Calculations on a C atom (in C2H2; bonded to H and C, and to O of the surface) of reacted C2H2 (turned into C2H3O (with OH from the slab, on Si)) on α-cristobalite SiO2(101) with 4.9 single silanols per nm² (coverage 0.61 per nm²) with r2SCAN on r2SCAN+rVV10 geometries (remark: other products may be lower) yield a Q_Bader of C (ground state) of 0.23 e, an atoms-in-molecules (AIM) charge on C with the core vacancy present and its charge counted of -0.56 e and a ΔN_Bader of the adsorbate (core-hole state minus ground state, overestimates charge transfer) of 0.73.